DFT results

LaTeCl (space group P4/nmm) by r2SCAN and r2SCAN+rVV10 → low-frequency dielectric constant 16
La3NiAlS7 (space group P63) by r2SCAN and HSE06 → low-frequency dielectric constant 16
CaTiF5 (space group C2/c) by r2SCAN+U and HSE06 → low-frequency dielectric constant 7
AgBi₅S₈ (space group F4̄3m) by r2SCAN and r2SCAN+rVV10 → low-frequency dielectric constant 25